Simulation summary

tetragonal (P42/nmc) ZrO2 with Ge on 6.25% of the cation sites, clamped to the polar phase's (111) plane at -2% biaxial strain, in its own lowest orientation, one quasi-random Zr30Ge2O64 cell | HSE06 on r2SCAN+rVV10 geometries (remark: not checked against measurements) | calculated band gap E_g (counting any defect levels): 5.8 eV
o-HfO2 (Pca2₁, polar) with 3.12% of O sites vacant and uncompensated, Hf32O62 cell, film with (001) orientation at 0% equibiaxial strain | HSE06 on r2SCAN+rVV10 geometries (remark: not checked against measurements) | calculated band gap E_g (counting any defect levels): 2.2 eV
Al-doped orthorhombic Pbcn HfO2 with 6.25% of cation sites doped and charge-compensating O vacancies on 1.56% of O sites, 0 GPa, Hf30Al2O63 quasirandom supercell, single configuration | HSE06 on r2SCAN+rVV10 geometries (remark: not checked against measurements) | calculated band gap E_g (counting any defect levels): 5.5 eV
Lu-doped wurtzite Al0.75Sc0.25N with Lu on 4.17% of cation sites, 0 GPa, Al34Sc12Lu2N48 quasirandom supercell, single configuration | HSE06 on r2SCAN+rVV10 geometries (remark: this method missed its lab check) | calculated band gap E_g (counting any defect levels): 4.8 eV
wurtzite AlN with Mg on 8.33% of the cation sites and Si on 8.33% of the cation sites, (0001) film at -2% biaxial strain, one quasi-random Al40Mg4Si4N48 cell | PBEsol (remark: the same calculation in HSE06 missed its lab check) | calculated band gap E_g (counting any defect levels): 3.7 eV
O-deficient, Ba-doped monoclinic HfO2 (P21/c), 3.12% of cation sites holding Ba and 1.56% of O sites empty for charge neutrality, lattice-matched to the polar phase's (001) plane under -3% biaxial strain, own minimum-energy orientation, cation disorder from a single Hf31BaO63 SQS | r2SCAN (remark: not checked against measurements) | calculated band gap E_g (counting any defect levels): 4.6 eV
α-WCl6 | RPBE//rev-vdW-DF2 (remark: has imaginary modes; on a k-mesh that can miss the band edges) | calculated band gap E_g: 1.7 eV
HfO2:La,Ce (antipolar Pbca, La = 12.5% of cations, Ce = 6.25% of cations, compensating V_O = 3.12% of O sites), 0 GPa, Hf26La4Ce2O62 quasirandom supercell, single configuration | HSE06 on r2SCAN+rVV10 geometries (remark: not checked against measurements) | calculated band gap E_g (counting any defect levels): 3.9 eV
Si-doped rutile TiO2 (1 Si replacing Ti in 8 formula units), monoclinic Cm structure, constrained to the MoO2 lattice in the (110) film plane | HSE06 on r2SCAN+rVV10 geometries (remark: not checked against measurements; for one orientation of the dopants) | calculated band gap E_g: 3.8 eV
tetragonal (P42/nmc) HfO2 with Be on 9.38% of the cation sites and compensating vacancies on 4.69% of the O sites, stress-free, one quasi-random Hf29Be3O61 cell | HSE06 (remark: not checked against measurements; the tetragonal cell is distorted, and is tetragonal only on average) | calculated band gap E_g (counting any defect levels): 6.0 eV
strontium-doped tetragonal ZrO2 (space group P42/nmc) with Sr on 3.12% of its cation sites and compensating vacancies on 1.56% of its O sites, lattice-matched to the polar phase's (001) plane under 0% biaxial strain, own minimum-energy orientation, cation disorder from a single Zr31SrO63 SQS | PBEsol (remark: not checked against measurements; the tetragonal cell has distorted in this method) | calculated band gap E_g (counting any defect levels): 3.9 eV
tetragonal (P42/nmc) ZrO2 with Sb on 18.8% of the cation sites and compensating vacancies on 4.69% of the O sites, stress-free, one quasi-random Zr26Sb6O61 cell | HSE06 (remark: not checked against measurements; the tetragonal cell is distorted, and is tetragonal only on average) | calculated band gap E_g (counting any defect levels): 4.1 eV
HfO2 (polar orthorhombic Pca2₁) doped with Al on 6.25% of the cation sublattice and charge-balanced by vacancies on 1.56% of O sites, (111) film with ε_xx = ε_yy = +2% in the film plane, one Hf30Al2O63 SQS supercell, homogeneous reversal, former spacer layers carrying the polarization afterwards and former polar layers acting as spacers | HSE06 on r2SCAN+rVV10 geometries (remark: another path to the same state is lower) | calculated band gap E_g (at the transition state): 5.4 eV
(Zn, Nb) co-doped layered hexagonal GaN with 8.33% Zn and 4.17% Nb on the cation sites, layers held flat, 0 GPa, Ga42Zn4Nb2N48 quasirandom supercell, single configuration | LDA (remark: the same calculation in HSE06 missed its lab check) | calculated band gap E_g (counting any defect levels): 1.6 eV
o-HfO2 (Pca2₁, polar), (111) film, +3% biaxial strain, homogeneous switching with exchange of the polar and spacer layers | HSE06 on r2SCAN+rVV10 geometries | calculated band gap E_g (at the transition state): 6.8 eV
antipolar orthorhombic (Pbca) ZrO2 with Te on 3.12% of the cation sites, stress-free, one quasi-random Zr31TeO64 cell | LDA (remark: not checked against measurements) | calculated band gap E_g (counting any defect levels): 2.9 eV
Ce-substituted Pca2₁ Hf0.5Zr0.5O2, 6.25% of cation sites, ε = 0% (biaxial), (111) film, Hf15Zr15Ce2O64 SQS supercell, uniform P reversal, oxygen moving across the cation planes via a Pbcm structure | HSE06 on r2SCAN+rVV10 geometries | calculated band gap E_g (at the transition state): 4.0 eV
Ca-doped antipolar orthorhombic Pbca Hf0.5Zr0.5O2 with 3.12% Ca on the cation sites and 1.56% charge-compensating O vacancies on the O sites, lattice-matched to the polar phase's (111) plane under 0% biaxial strain, own minimum-energy orientation, cation disorder from a single Zr16Hf15CaO63 SQS | r2SCAN+rVV10 (remark: not checked against measurements) | calculated band gap E_g (counting any defect levels): 4.3 eV
a (110) superlattice of rock-salt MgO and CaO, 1 and 1 cation planes in turn, stress-free, space group P4/mmm | DD-PBE0 on r2SCAN+rVV10 geometries (remark: not checked against measurements) | calculated band gap E_g: 5.9 eV
non-polar orthorhombic HfO2 (space group Pbcn) with substitutional tantalum at 12.5% of cation sites and charge-compensating vacancies at 3.12% of cation sites, 0 GPa, Hf27Ta4O64 quasirandom supercell, single configuration | HSE06 on r2SCAN+rVV10 geometries (remark: not checked against measurements) | calculated band gap E_g (counting any defect levels): 5.7 eV
Te-doped antipolar orthorhombic Pbca ZrO2 with 6.25% of the cation sites occupied by Te, 0 GPa, Zr30Te2O64 quasirandom supercell, single configuration | LDA (remark: not checked against measurements) | calculated band gap E_g (counting any defect levels): 2.9 eV
ZrO2 (polar orthorhombic Pca2₁) doped with Al on 6.25% of the cation sublattice and charge-balanced by vacancies on 1.56% of O sites, stress-free, one Zr30Al2O63 SQS, homogeneous ferroelectric reversal, oxygen shifting across the cation planes via the Pbcm phase | HSE06 on r2SCAN+rVV10 geometries | calculated band gap E_g (at the transition state): 4.9 eV
180° ferroelectric domain wall lying in the (31-40) plane of wurtzite GaP, IDB*-type boundary kinked every 3½ cells, advancing by displacement of its kinks | r2SCAN+rVV10 (remark: not checked against measurements; small changes of the gap are unreliable) | calculated band gap E_g (of a single domain, on the supercell's k-mesh): 1.7 eV | calculated band gap E_g (with the walls, on the supercell's k-mesh): 1.7 eV | valence-band edge shift with respect to the single domain: -0.03 eV | conduction-band edge shift relative to a single domain: -0.02 eV
ZrO2 with the monoclinic P21/c structure and 9.38% cationic substitution by Ge, 0 GPa, Zr29Ge3O64 quasirandom supercell, single configuration | PBEsol (remark: not checked against measurements) | calculated band gap E_g (counting any defect levels): 3.5 eV